Computed values

Crystal, Symmetry, Case, Theory, Remark, Calculated band gap at large rigid separation [eV]
cubic Si, Fd-3m, "(111) cleavage through a layer of substitutional Te on Si sites, 1.95 Te per nm² or 1 per 4 primitive cells of the plane, neutral cell, cut between atomic planes 2.36 Å apart", r2SCAN, on a k-mesh that may miss the band edges, 0.00